Simulation summary

mBEEF gives Fe5CoPt4 (space group Cmmm) (remark: doubtful: it includes the strain energy of another functional's geometry) a formation energy from the elements of -0.3 eV/atom.

PET-MAD-S 1.6 (machine-learned potential) gives ordered Cs0.5Rb0.5CdBi (space group P4mm) a c44 of 7.58 GPa, a Voigt-Reuss-Hill Poisson ratio ν_VRH of 0.253, a vL (polycrystal) of 2.167 km s⁻¹, a polycrystalline transverse sound velocity of 1.246 km s⁻¹ and a Debye temperature (elastic) of 122.8 K.

PET-OMat-S (machine-learned potential) predicts that ScInGaTiO6 (space group R3) has a V/N of 12 Å³/atom.

PBEsol gives LaMnNP (space group P4/nmm) (+1.5% isotropic strain within the (001) plane) an electronic density of states near the Fermi level (within about 0.2 eV) of 0.548 states/eV per atom, a spin polarisation near the Fermi level of -21.98 %, a maximum atom-resolved spin moment of 1.208 μB, a MCA energy (positive for easy-axis anisotropy) of 0.082 meV atom⁻¹, a magnetocrystalline anisotropy energy density (positive for an easy axis) of 0.890 MJ/m³ and an atomic orbital magnetic moment (most magnetic element) of 0.010 μB.

SOGGA11 gives Ba2Pt2Au2BiAsSn2 (space group Pm) (remark: doubtful) an electronic density of states near the Fermi level (within about 0.2 eV) of 0.305 states/eV per atom.

HSEsol predicts that MnAu8Cu2 (space group C2/m) (+1.5% isotropic strain within the (100) plane) has an electronic density of states near the Fermi level (within about 0.4 eV) of 0.245 states/eV per atom, a spin polarisation near the Fermi level of -1.62 % and a maximum atom-resolved spin moment of 4.477 μB.

r²SCAN+D3(BJ) predicts that C22H14N2O2S (space group C2/c) has a calculated Eg of 1.8 eV.

MACE-MPA-0 (machine-learned potential) predicts that Sn2Si5C (space group I-4) (+2.4% isotropic strain within the (001) plane) has a V/N of 21 Å³/atom.

r2SCAN predicts that Mg3HgTeSe3 (space group Imm2) has a formation energy from the elements of -1.1 eV/atom.

r²SCAN+SOC gives Gd4PtHg2Ga (space group Pmmm) (-2.25% uniaxial strain along [010]) an electronic density of states near the Fermi level (within about 0.2 eV) of 0.705 states/eV per atom, a maximum atom-resolved spin moment of 6.873 μB and a largest orbital moment magnitude on any atom of 0.031 μB.

HSE06 gives CaGa2Se2Te2 (space group Cccm) (+1.2% isotropic strain within the (001) plane) a calculated Eg of 1.8 eV.

PET-OMat-S (machine-learned potential) predicts that ZrPd5Ga (space group P4/mmm) (remark: without LO-TO splitting) has a maximum zone-center phonon frequency (no LO-TO splitting) of 237 1/cm.

PBEsol gives LaCr12 (space group I4/mmm) a V/N of 13 Å³/atom.

HISS predicts that PuGe3 (space group Pm-3m) (remark: not the ground state) has a V/N of 19 Å³/atom.

r2SCAN gives Ti3Mo2C2N3 (space group R3m) (4 GPa) an electronic density of states near the Fermi level (within about 0.2 eV) of 0.417 states/eV per atom.

LDA gives C3H12GaN (space group R3m) (at 2 GPa) a calculated minimum vertical band gap of 5.210 eV.

optB88-vdW gives K2VBr6 (space group Fm-3m) (without spin polarization) an electronic density of states near the Fermi level (within about 0.4 eV) of 0.815 states/eV per atom.

HSEsol predicts that TlAlPo2 (space group I4/mcm) (+4.5% biaxial strain in the (001) plane) has a calculated Eg of 0.4 eV.

SOGGA gives Sc3Zr3VBi2 (space group P-62m) a calculated Eg of 0.0 eV.

HSE06 predicts that ordered Cs2KSb0.5P0.5 (space group P-6m2) (-1% uniaxial strain parallel to [0001]) has a V/N of 47 Å³/atom.

In experiments on HfRh (phase not stated), the formation enthalpy is -191.6 kJ/mol (standard enthalpy, calorimetry at 1400 K, high-temperature mixing calorimetry). r2SCAN predicts that HfRh (space group P4/mmm) has a formation energy from the elements of -0.9 eV/atom.

HSE06 gives CsAgC2 (space group P42/mmc) a calculated Eg of 3.6 eV.

PET-OMat-S (machine-learned potential) predicts that manganese(II) carbodiimide (MnCN2) (space group P63/mmc) (remark: not the ground state) has a Voigt–Reuss–Hill shear modulus of 44.87 GPa, a VRH-averaged elastic modulus E of 119.3 GPa, a c11 of 148.2 GPa, a c12 of 60.14 GPa, a c13 of 96.53 GPa and a c33 of 353.7 GPa.

BEEF-vdW gives Ir2O2BrCl3 (space group C2) an electronic density of states near the Fermi level (within about 0.2 eV) of 0.641 states/eV per atom.

optPBE-vdW gives MnPt2 (space group C2/m) a total magnetic moment per atom of 0.0 μB/atom.

HSE06 predicts that FrKCuAuTe2 (space group P3m1) has a calculated Eg of 0.3 eV.

r2SCAN gives PbSiCSn (space group Pmm2) an electronic density of states near the Fermi level (within about 0.2 eV) of 0.266 states/eV per atom.

HSE06 predicts that Ag2HgGeSSe3 (space group Cm) has a calculated minimum vertical band gap of 0.728 eV.

HSE06 predicts that NbHfPt2Se8 (space group C2/m) (remark: doubtful: it includes the strain energy of another functional's geometry) has a formation energy from the elements of -0.8 eV/atom.

SevenNet-0 (machine-learned potential) gives Rb2NaFeH6 (space group P-3m1) (remark: without LO-TO splitting) a maximum zone-center phonon frequency (no LO-TO splitting) of 1389 1/cm.

PBEsol gives V2CrTi (space group P4/mmm) a lowest zone-centre optic mode frequency (negative when imaginary) of 170.5 1/cm.

r2SCAN predicts that CrSnS2 (space group R-3m) (UUD spin structure) has a total magnetic moment per atom of 0.2 μB/atom.